First-principles data

- YScP in I4/mmm: r2SCAN shortest Sc–P distance 2.82 angstrom, shortest Y–P distance 2.97 angstrom
- Ag2Au5Ga in Pbam: r2SCAN ΔEf -0.08 eV per atom
- Ac2NI3 in C2/m: r²SCAN+rVV10 electron occupation of the 5p subshell per iodine atom 5.1, occupied I 5p band center relative to the valence band maximum -2.02 eV
- 3R-calcium digermanide: r2SCAN average Bader volume of Ca 14.9 Å^3, average Bader volume of Ge 28.4 Å^3
- dilithium peroxide in P-6m2: r²SCAN with spin–orbit coupling spin splitting of the valence band 0.00 meV, conduction band spin-splitting energy 0.00 meV
- LaCe2CuN4 in Cmcm: r2SCAN ΔEf -1.33 eV per atom
- TlCo2Br6 in C2/c: r²SCAN+U+rVV10 average Bader volume of Tl 25.3 Å^3, average Bader volume of Co 14.1 Å^3, average Bader volume of Br 36.9 Å^3
- HgZnSe2 in P-4m2: r²SCAN+rVV10 computed minimum direct band gap 0.36 eV, computed energy gap including spin-orbit interaction 0.26 eV
- RbGdBeTe3 in Cmcm: HSE06 computed bandgap 1.96 eV
- Fe2Ni5Pd2 in C2/m: r2SCAN 46 component of the elastic stiffness tensor in Voigt notation 2.1 GPa
- Sr3Ga2Sn4 in C2/m: r2SCAN ΔEf -0.58 eV per atom
- CdNpTiO6 in P-31c: r2SCAN electron effective mass mn* (density of states) 1.8 mₑ, Nc at 300 K 6e+19 cm⁻³, energy of the next same-spin conduction band above the lowest conduction band 0.09 eV, separation between the spin-up and spin-down conduction band minima 0.13 eV, hole eff. mass 30 mₑ, density-of-states mass md* for holes 18 mₑ
- CoNi6Zn in P4/mmm: r2SCAN computed bandgap 0.00 eV
- RbAg2TaS4 in Ama2: r²SCAN+rVV10 computed minimum direct band gap 2.41 eV, computed energy gap including spin-orbit interaction 2.35 eV
- TlBaSrYCu2O7 in Pm: r2SCAN magnetic moment 0.00 μ_B/atom
- K8P2Po in Immm: r²SCAN+rVV10 computed minimum direct band gap 0.82 eV, computed energy gap including spin-orbit interaction 0.83 eV